crystal & system & theory & remark & ¹⁷O quadrupolar coupling constant C_Q [MHz] & EFG asymmetry parameter η \\
\hline
low-density amorphous InGaZnO$_{4}$ (5.53 g/cm³) & O atom (bonded to 2 In and 1 Zn; 3.57 Å from the defect) at an O vacancy holding two H (charge +2; as one H on metal and a hydroxyl; the missing O was bonded to 1 In and 2 Ga; nearest metals Ga at 1.7 Å, In at 2.2 Å, Ga at 2.5 Å, Zn at 3.0 Å and Ga at 3.5 Å) & DFT-r2SCAN & such values missed their lab check; a learned potential made the glass & 5.89 & 0.31 \\